compound & symmetry & case & functional & result \\
\hline
ordered Ge$_{0.25}$Si$_{0.75}$O$_2$ & C2/m & ε$_{biax}$ = +2% in the (010) plane & PET-MAD-S 1.6 (machine-learned potential) & total energy per atom referenced to zero strain 8.956 meV atom⁻¹; mean in-plane stress (negative in compression) 8.315 GPa \\
Hg-1223 (HgBa$_2$Ca$_2$Cu$_3$O$_8$) & - & ε$_{biax}$ = -0.5% in the (001) plane & PET-OMAD-S (machine-learned potential) & total energy per atom referenced to zero strain 0.638 meV atom⁻¹; mean in-plane stress (negative in compression) -1.415 GPa \\
ZrTi$_2$N$_3$ & Immm & ε_[010] = -2%, uniaxial & PET-MAD-S 1.6 (machine-learned potential) & total energy per atom referenced to zero strain 7.071 meV atom⁻¹; uniaxial stress (+ tensile, − compressive) -10.90 GPa \\
ordered In$_{0.5}$Ga$_{0.5}$P$_{0.25}$Sb$_{0.75}$ & Amm2 & ε$_{biax}$ = +1.6% in the (001) plane & DFT (PBEsol) & total energy per atom referenced to zero strain 3.166 meV atom⁻¹; mean in-plane stress (negative in compression) 1.068 GPa \\